DFT results

With GGA-PBEsol, we obtain for Hf3Nb3SnSb (R3) a calculated density of 11.29 g/cm3, a mean nearest-neighbour (NN) spacing of 2.761 angstrom, a lattice parameter a of 7.644 angstrom, a c-axis lattice parameter of 9.195 angstrom and an avg. NN distance at the Hf site (14 neighbors) of 3.126 angstrom.
Calculations on W2ReO9 (P4/mmm) with GGA-PBEsol yield a calculated density of 7.069 g/cm3, a mean nearest-neighbour (NN) spacing of 1.889 angstrom, a lattice parameter a of 3.793 angstrom, a c-axis lattice parameter of 11.39 angstrom and an avg. NN distance at the Re site (6 neighbors) of 1.887 angstrom.